We ran GGA-PBEsol on a (001)-oriented film of HgCdTe2 (thickness t ≈ 12 Å (ordered-cell indices), Se substitution at the outermost Te sites) and found that its mean nearest-neighbour distance is 2.705 angstrom, its distance between the outermost atomic planes is 9.545 angstrom and its nearest-neighbor distance between a substituted site and the rest of the film is 2.635 angstrom.

We ran rev-vdW-DF2 on a Pb_Si center (9-fold site) in rhombohedral Rh3ScSi7 [R-3c] (1 in every 28 substituted) (remark: doubtful: it includes the strain energy of another functional's geometry) and found that its substitution energy E_sub is 2.66 eV.

We ran r2SCAN+SOC on trigonal InAu3Sc2 (10-10) [P-3m1] (film thickness 12.3 Å) and found that its work function is 4.05 eV.

When cubic Tl2PdF6 (110) [Fm-3m] (film thickness 9.0 Å) is calculated with HSE, the surface formation energy is 0.10 J/m².

We ran r²SCAN on a Ti_i (q = 0) center in tetragonal NbTiBa2O6 [P4/mmm] (30-atom supercell, referenced to the pure elements) (remark: doubtful: two programs disagree under PBEsol) and found that its formation enthalpy is 5.18 eV.

When orthorhombic Hg4MgSeTe4 (010) [Imm2] (film thickness 9.1 Å) is calculated with LDA (remark: doubtful: the cells may differ in a second way, such as a distortion that only some of them made, so their differences needn't come from the stated change), the computed minimum direct energy gap is 0.855 eV.

When a Cd_Al center (site 1 of 3) in tetragonal Al5Ag [P4/mmm] (1 in every 20 substituted) is calculated with r²SCAN, the lattice parameter a is 2.888 angstrom, the c-axis length is 11.86 angstrom, the avg. dopant–NN distance (12 neighbors) is 2.893 angstrom and the relative change in volume per atom is 1.859 %.

We ran GGA-PBEsol on orthorhombic Sn2RuY (001) [Cmcm] (film thickness 3.7 Å) and found that its surface formation energy is 1.39 J/m².

We ran r²SCAN on a V_Zr (q = 0) center (site 3 of 4) in triclinic Zr4Pb3CaO12 [P1] (40-atom supercell, referenced to the pure elements) and found that its formation enthalpy is 13.12 eV.

We ran r2SCAN+rVV10 on an atomically thin sheet of monoclinic InSbSe [Pm] (2 ML) (remark: doubtful) and found that its ionisation energy is 4.86 eV.

We ran PET-OMAD-S (machine-learned potential) on trigonal Y2Mg4Ca3 [P-3m1] and found that its lowest ω_opt(Γ) (< 0 if imaginary) is 69.13 cm-1.

When a H_i (q = 0) center in orthorhombic SnAg2GeTe4 [Fmm2] (32-atom simulation cell) is calculated with LDA, the DOS within ~0.4 eV of E_F is 0.251 states/eV per atom.

When a Ba_Sr center (8-fold site) in orthorhombic PdSr3P4 [Immm] (1 in every 12 substituted) is calculated with LDA (remark: doubtful: it includes the strain energy of another functional's geometry), the substitution energy E_sub is 0.04 eV.

When RaN2 [C2/c] is calculated with r²SCAN, the minimum nearest-neighbour distance is 1.230 angstrom.

We ran SOGGA11 on a Ga_Al center (site 8 of 15) in orthorhombic Al13Co4 [Pnnm] (1 in every 78 substituted) (remark: doubtful: it includes the strain energy of another functional's geometry) and found that its substitution energy E_sub is 0.38 eV.

When trigonal Ge2Si5C5 [P3m1] is calculated with HISS, the DOS within ~0.4 eV of E_F is 0.083 states/eV per atom.

When a Te_I center (site 1 of 2) in orthorhombic NbBr2I2 [Immm] (1 in every 16 substituted) is calculated with optB88-vdW, the cell spin magnetic moment is 0.998 μB and the highest spin moment of any atom is 0.385 μB.

We ran OFR2 on tetragonal RuTaZr [I4mm] (remark: doubtful: it includes the strain energy of another functional's geometry) and found that its formation enthalpy is -0.37 eV per atom.

When tetragonal Pt3Rh5 (110) [P4/mmm] (film thickness 7.7 Å) is calculated with r²SCAN (remark: doubtful), the DOS within ~0.2 eV of E_F is 1.578 states/eV per atom.

We ran rVV10 on a sheet of Zr3NbTe8 [R-3m] (1 layer) (remark: doubtful) and found that its DOS within ~0.2 eV of E_F is 0.289 states/eV per atom.

When the (11-20) surface of Co3PtNi2 [P3m1] (7.7 Å film) is calculated with HSEsol (remark: doubtful: it includes the strain energy of another functional's geometry), the surface formation energy is 1.91 J/m².

We ran GGA-PBEsol on hexagonal Ni3Ti3Ge2Si (10-10) [P-62m] (film thickness 16.0 Å) and found that its DOS within ~0.2 eV of E_F is 0.832 states/eV per atom.

We ran MACE-MPA-0 (machine-learned potential) on orthorhombic Ru2BaO6 (010) [Pbam] (film thickness 10.1 Å) and found that its surface formation energy is 0.81 J/m².

When a neutral Bi-on-Sr antisite in SrBi2ZrO6 [R3] (40-atom cell) is calculated with r2SCAN0, the computed ε(lowest unoccupied) − ε(highest occupied) is 2.537 eV, the cell spin magnetic moment is 1 μB and the highest spin moment of any atom is 0.204 μB.